| Formula | Symmetry | System | Method | Result | measured |
|---|---|---|---|---|---|
| monoclinic Ga₂O₃ | - | no spin | r²SCAN+rVV10 | density 5.98 g/cm³; cohesive energy 5.07 eV/atom | Ga2O3 (C2/m): cohesive energy 4.94 eV per atom (heats of formation); Ga2O3 (beta, C2/m): density 5.88 g/cm³ |
| HfMg₄N₄ | Pbcn, no. 60 | no spin | r²SCAN | density 4.88 g/cm³; cohesive energy 4.60 eV/atom | - |
| La3GaO6 | Cmc21 | - | r²SCAN | density 6.12 g/cm³; energy above competing phases -7 meV/atom; cohesive energy 6.50 eV/atom | - |
| CrTa18Nb4WS16 | Pm | - | r²SCAN+rVV10 | density 10.12 g/cm³; energy above competing phases 59 meV/atom; cohesive energy 6.81 eV/atom; states at Fermi level 0.22 per eV per atom | - |